{"formula": "FeSi-type OsSi", "case": "(001) surface plane, 7.2 Å thick layer", "xc": "DFT (PBE)", "avg. NN distance r_NN [Å]": 2.395, "slab thickness between the outermost nuclei [Å]": 5.616, "smallest interatomic separation [Å]": 2.347}
{"formula": "WRuO4", "sg": "Cmmm, orthorhombic", "case": "(100) surface plane, 13.5 Å thick layer", "xc": "DFT (PBEsol)", "avg. NN distance r_NN [Å]": 1.917, "slab thickness between the outermost nuclei [Å]": 13.38, "smallest interatomic separation [Å]": 1.795}